Computed values

Calculations on a vacancy–Sr defect pair (Vac_O–Sr_Hf) in m-hafnium oxide (on the O site with 3 Hf neighbours at a mean 2.08 Å, net spin 0 μB at charge +2 and 1 μB at charge +1, in a metastable form at charge +1) with HSE (remark: one charge is never the lowest (negative U); such values missed their lab check) yield a reorganization energy in charge state +2, from the optimized geometry of charge state +1 of 1.30 eV, a mean number of phonons emitted (Huang–Rhys factor) on relaxing in charge state +2 from the charge +1 geometry of 42, an effective phonon energy ħΩ in charge state +2, along the +2/+1 configuration coordinate of 26 meV, a reorganization energy in charge state +1, from the optimized geometry of charge state +2 of 1.27 eV, a mean number of phonons emitted (Huang–Rhys factor) on relaxing in charge state +1 from the charge +2 geometry of 39 and an effective phonon energy ħΩ in charge state +1, along the +2/+1 configuration coordinate of 28 meV.
Calculations on a vacancy–Hf defect pair (Vac_N–Hf_Al) in w-aluminum nitride (net spin 1 μB at charge +3 and 0 μB at charge +2) with DD-r2SCAN (remark: the pair isn't bound at some charges; such values missed their lab check) yield a reorganization energy in charge state +3, from the optimized geometry of charge state +2 of 1.07 eV, a mean number of phonons emitted (Huang–Rhys factor) on relaxing in charge state +3 from the charge +2 geometry of 30, an effective phonon energy ħΩ in charge state +3, along the +3/+2 configuration coordinate of 31 meV, a reorganization energy in charge state +2, from the optimized geometry of charge state +3 of 1.09 eV, a mean number of phonons emitted (Huang–Rhys factor) on relaxing in charge state +2 from the charge +3 geometry of 28 and an effective phonon energy ħΩ in charge state +2, along the +3/+2 configuration coordinate of 34 meV.